DFT results

| compound | symmetry | method | remark | result |
|---|---|---|---|---|
| RuSr4O6 | R-3c, #167 | SevenNet-l3i5 (machine-learned potential) | - | shear modulus (VRH average) 42.35 GPa; VRH-averaged elastic modulus E 110.2 GPa; single-crystal elastic constant C11 134.9 GPa; single-crystal elastic constant C12 64.42 GPa; single-crystal elastic constant C13 59.90 GPa; single-crystal elastic constant C33 201.6 GPa |
| Ba3Sr3SnGeO2 | R-3m | r2SCAN meta-GGA | - | shear modulus (VRH average) 33.42 GPa; VRH-averaged elastic modulus E 80.35 GPa; single-crystal elastic constant C11 90.31 GPa; single-crystal elastic constant C12 22.47 GPa; single-crystal elastic constant C13 22.62 GPa; single-crystal elastic constant C33 88.75 GPa |
| SnPdZr | Pnma, #62 | MACE-MPA-0 (machine-learned potential) | doubtful: it relaxed to a cell whose proportions differ from the given one's by over 8% | shear modulus (VRH average) 58.27 GPa; VRH-averaged elastic modulus E 152.6 GPa; Poisson's ratio ν_H in the Hill approximation 0.309; longitudinal sound velocity v_l (polycrystalline) 4.809 km/s; aggregate shear-wave velocity V_S 2.528 km/s; Debye temperature from elastic constants 314.3 K |
| MgScNO | P4/mmm | DFT (PBEsol) | - | shear modulus (VRH average) 141.9 GPa; VRH-averaged elastic modulus E 338.6 GPa; single-crystal elastic constant C11 379.4 GPa; single-crystal elastic constant C12 70.14 GPa; single-crystal elastic constant C13 102.0 GPa; single-crystal elastic constant C33 350.3 GPa |
| BiLu2O2 | I4/mmm, #139 | MACE-MPA-0 (machine-learned potential) | - | shear modulus (VRH average) 31.82 GPa; VRH-averaged elastic modulus E 83.83 GPa; single-crystal elastic constant C11 113.5 GPa; single-crystal elastic constant C12 62.91 GPa; single-crystal elastic constant C13 45.02 GPa; single-crystal elastic constant C33 158.4 GPa |
| Eu2SeS3 | Imm2, #44 | PET-OMat-S (machine-learned potential) | - | shear modulus (VRH average) 19.24 GPa; VRH-averaged elastic modulus E 48.81 GPa; highest zone-center phonon frequency of the computed cell 385.1 cm-1; enthalpy of mixing ΔH_mix from the Immm end members EuSe2 and EuS2 -7.047 meV/atom; Poisson's ratio ν_H in the Hill approximation 0.269; longitudinal sound velocity v_l (polycrystalline) 3.420 km/s |
| SnZn4Sc3Si | P-6, #174 | MACE-MPA-0 (machine-learned potential) | - | shear modulus (VRH average) 47.21 GPa; VRH-averaged elastic modulus E 118.7 GPa; highest zone-center phonon frequency of the computed cell 283.8 cm-1; enthalpy of mixing ΔH_mix from the P-62m end members Sc3Zn4Si2 and Sc3Zn4Sn2 11.37 meV/atom; Poisson's ratio ν_H in the Hill approximation 0.258; longitudinal sound velocity v_l (polycrystalline) 5.109 km/s |
| Zn2Pt7 | P-31m, #162 | PET-OMAD-S (machine-learned potential) | - | shear modulus (VRH average) 68.56 GPa; VRH-averaged elastic modulus E 187.0 GPa; single-crystal elastic constant C11 354.8 GPa; single-crystal elastic constant C12 174.7 GPa; single-crystal elastic constant C13 166.8 GPa; single-crystal elastic constant C33 336.9 GPa |
| Au3Pd4Ti4 | I4/mmm, #139 | PET-OMat-S (machine-learned potential) | - | shear modulus (VRH average) 44.80 GPa; VRH-averaged elastic modulus E 122.5 GPa; single-crystal elastic constant C11 182.1 GPa; single-crystal elastic constant C12 164.9 GPa; single-crystal elastic constant C13 108.4 GPa; single-crystal elastic constant C33 251.1 GPa |
| CaSr5 | P-62m, #189 | PET-OMAD-S (machine-learned potential) | - | shear modulus (VRH average) 6.46 GPa; VRH-averaged elastic modulus E 16.55 GPa; single-crystal elastic constant C11 21.19 GPa; single-crystal elastic constant C12 11.47 GPa; single-crystal elastic constant C13 4.74 GPa; single-crystal elastic constant C33 28.67 GPa |
| In4Rh8CaBa3 | R-3m, #166 | SevenNet-l3i5 (machine-learned potential) | - | shear modulus (VRH average) 11.55 GPa; VRH-averaged elastic modulus E 32.07 GPa; single-crystal elastic constant C11 96.45 GPa; single-crystal elastic constant C12 71.13 GPa; single-crystal elastic constant C13 12.39 GPa; single-crystal elastic constant C33 72.31 GPa |
| Fe2Rh2Ca2AsP3 | C2, #5 | SevenNet-l3i5 (machine-learned potential) | - | shear modulus (VRH average) 51.90 GPa; VRH-averaged elastic modulus E 136.8 GPa; highest zone-center phonon frequency of the computed cell 394.5 cm-1; enthalpy of mixing ΔH_mix from the I-4m2 end members CaRhFeP2 and CaRhFeAs2 -8.724 meV/atom; Poisson's ratio ν_H in the Hill approximation 0.318; longitudinal sound velocity v_l (polycrystalline) 5.679 km/s |
| CoFe2Mn | P-6m2, #187 | SevenNet-l3i5 (machine-learned potential) | - | shear modulus (VRH average) 101.0 GPa; VRH-averaged elastic modulus E 227.6 GPa; single-crystal elastic constant C11 219.6 GPa; single-crystal elastic constant C12 29.23 GPa; single-crystal elastic constant C13 5.66 GPa; single-crystal elastic constant C33 424.7 GPa |
| W4Ti | I4/m, #87 | EAM (force field) | - | shear modulus (VRH average) 129.1 GPa; VRH-averaged elastic modulus E 329.7 GPa; single-crystal elastic constant C11 408.3 GPa; single-crystal elastic constant C12 149.4 GPa; single-crystal elastic constant C13 170.7 GPa; single-crystal elastic constant C33 417.1 GPa |
| KCsS2 | Imm2, #44 | DFT (PBEsol) | - | shear modulus (VRH average) 4.21 GPa; VRH-averaged elastic modulus E 11.49 GPa; Poisson's ratio ν_H in the Hill approximation 0.366; longitudinal sound velocity v_l (polycrystalline) 2.740 km/s; aggregate shear-wave velocity V_S 1.261 km/s; Debye temperature from elastic constants 126.9 K |
| Al6Cu3Ni | P3m1, #156 | EAM (force field) | - | shear modulus (VRH average) 8.47 GPa; VRH-averaged elastic modulus E 24.62 GPa; single-crystal elastic constant C11 103.9 GPa; single-crystal elastic constant C12 101.1 GPa; single-crystal elastic constant C13 65.72 GPa; single-crystal elastic constant C33 124.6 GPa |
| ScLi2KSb2 | C2/m, #12 | PET-OMat-S (machine-learned potential) | - | shear modulus (VRH average) 17.49 GPa; VRH-averaged elastic modulus E 42.78 GPa; Poisson's ratio ν_H in the Hill approximation 0.223; longitudinal sound velocity v_l (polycrystalline) 3.676 km/s; aggregate shear-wave velocity V_S 2.195 km/s; Debye temperature from elastic constants 244.0 K |
| Au6Sr2Ba | P6/mmm, #191 | PET-OMat-S (machine-learned potential) | - | shear modulus (VRH average) 14.68 GPa; VRH-averaged elastic modulus E 39.76 GPa; single-crystal elastic constant C11 87.92 GPa; single-crystal elastic constant C12 66.98 GPa; single-crystal elastic constant C13 26.09 GPa; single-crystal elastic constant C33 45.22 GPa |
| Cd4SeS3 | Amm2, #38 | PET-OMAD-S (machine-learned potential) | - | shear modulus (VRH average) 15.61 GPa; VRH-averaged elastic modulus E 42.97 GPa; Poisson's ratio ν_H in the Hill approximation 0.376; longitudinal sound velocity v_l (polycrystalline) 3.934 km/s; aggregate shear-wave velocity V_S 1.754 km/s; Debye temperature from elastic constants 200.0 K |
| NiPd4 | I4/mmm, #139 | MEAM (force field) | - | shear modulus (VRH average) 55.58 GPa; VRH-averaged elastic modulus E 152.1 GPa; single-crystal elastic constant C11 287.6 GPa; single-crystal elastic constant C12 126.3 GPa; single-crystal elastic constant C13 168.0 GPa; single-crystal elastic constant C33 229.8 GPa |
| AuIrRhRuMg4 | P2/m, #10 | PET-OMAD-S (machine-learned potential) | - | shear modulus (VRH average) 59.82 GPa; VRH-averaged elastic modulus E 154.7 GPa; highest zone-center phonon frequency of the computed cell 336.4 cm-1; enthalpy of mixing ΔH_mix from the R-3m end members Mg4Rh2IrAu and Mg4Ru2IrAu -1.868 meV/atom; Poisson's ratio ν_H in the Hill approximation 0.293; longitudinal sound velocity v_l (polycrystalline) 4.633 km/s |
| Al3BAs4 | Cm, #8 | GAM | - | shear modulus (VRH average) 50.65 GPa; VRH-averaged elastic modulus E 122.4 GPa; Poisson's ratio ν_H in the Hill approximation 0.208; theoretical Vickers hardness (H_v, empirical model) 7.648 GPa; longitudinal sound velocity v_l (polycrystalline) 5.987 km/s; aggregate shear-wave velocity V_S 3.635 km/s |
| Pd2SrP4 | I4/mmm, #139 | PET-OMAD-S (machine-learned potential) | - | shear modulus (VRH average) 40.69 GPa; VRH-averaged elastic modulus E 107.8 GPa; single-crystal elastic constant C11 184.7 GPa; single-crystal elastic constant C12 58.13 GPa; single-crystal elastic constant C13 71.29 GPa; single-crystal elastic constant C33 153.4 GPa |
| Ge5S2SeTe2 | Cm, #8 | MACE-MPA-0 (machine-learned potential) | - | shear modulus (VRH average) 15.53 GPa; VRH-averaged elastic modulus E 40.30 GPa; Poisson's ratio ν_H in the Hill approximation 0.297; longitudinal sound velocity v_l (polycrystalline) 3.266 km/s; aggregate shear-wave velocity V_S 1.755 km/s; Debye temperature from elastic constants 199.3 K |
| Al2Ga4Ag6Se9S3 | P1, #1 | PET-OMat-S+D3(BJ) (machine-learned potential) | - | shear modulus (VRH average) 16.38 GPa; VRH-averaged elastic modulus E 43.64 GPa; highest zone-center phonon frequency of the computed cell 421.3 cm-1; enthalpy of mixing ΔH_mix from the I-4 end members Ag3Ga2AlSe6 and Ag3Ga2AlS6 1.131 meV/atom; Poisson's ratio ν_H in the Hill approximation 0.332; longitudinal sound velocity v_l (polycrystalline) 3.512 km/s |
| In2Te2S3 | C2/m, #12 | PET-MAD-S 1.6+D3(BJ) (machine-learned potential) | - | shear modulus (VRH average) 11.15 GPa; VRH-averaged elastic modulus E 28.88 GPa; highest zone-center phonon frequency of the computed cell 301.6 cm-1; Poisson's ratio ν_H in the Hill approximation 0.295 |
| Zn3TeS2 | Cmc21 | Stillinger-Weber (force field) | - | shear modulus (VRH average) 34.99 GPa; VRH-averaged elastic modulus E 92.42 GPa; highest zone-center phonon frequency of the computed cell 451.6 cm-1; enthalpy of mixing ΔH_mix from the P63mc end members ZnTe and ZnS 27.37 meV/atom; Poisson's ratio ν_H in the Hill approximation 0.321; longitudinal sound velocity v_l (polycrystalline) 5.301 km/s |
| Sr2Al3 | Cmcm | PET-OMAD-S (machine-learned potential) | - | shear modulus (VRH average) 20.41 GPa; VRH-averaged elastic modulus E 50.07 GPa; highest zone-center phonon frequency of the computed cell 338.2 cm-1; Poisson's ratio ν_H in the Hill approximation 0.227; longitudinal sound velocity v_l (polycrystalline) 4.406 km/s; aggregate shear-wave velocity V_S 2.619 km/s |
| In6GaAs2PSb4 | Cm | PET-MAD-S 1.6+D3(BJ) (machine-learned potential) | - | shear modulus (VRH average) 24.15 GPa; VRH-averaged elastic modulus E 62.49 GPa; highest zone-center phonon frequency of the computed cell 317.0 cm-1; enthalpy of mixing ΔH_mix from the Cm end members In6GaAs3Sb4 and In6GaP3Sb4 -1.859 meV/atom; Poisson's ratio ν_H in the Hill approximation 0.293; theoretical Vickers hardness (H_v, empirical model) 3.647 GPa |
| Cu4Ti2HfSi4 | Imm2, #44 | PET-OMAD-S (machine-learned potential) | - | shear modulus (VRH average) 73.28 GPa; VRH-averaged elastic modulus E 188.1 GPa; highest zone-center phonon frequency of the computed cell 415.8 cm-1; enthalpy of mixing ΔH_mix from the Immm end members Hf3Cu4Si4 and Ti3Cu4Si4 9.507 meV/atom; Poisson's ratio ν_H in the Hill approximation 0.284; longitudinal sound velocity v_l (polycrystalline) 5.867 km/s |
| Bi2LiK2Rb3 | R-3m, #166 | rev-vdW-DF2 | - | shear modulus (VRH average) 5.23 GPa; VRH-averaged elastic modulus E 13.57 GPa; single-crystal elastic constant C11 24.16 GPa; single-crystal elastic constant C12 8.35 GPa; single-crystal elastic constant C13 2.11 GPa; single-crystal elastic constant C33 26.53 GPa |
| Zr2BTe | P6_3/mmc, #194 | PET-MAD-S 1.6 (machine-learned potential) | - | shear modulus (VRH average) 84.75 GPa; VRH-averaged elastic modulus E 203.7 GPa; single-crystal elastic constant C11 205.9 GPa; single-crystal elastic constant C12 50.88 GPa; single-crystal elastic constant C13 71.78 GPa; single-crystal elastic constant C33 228.7 GPa |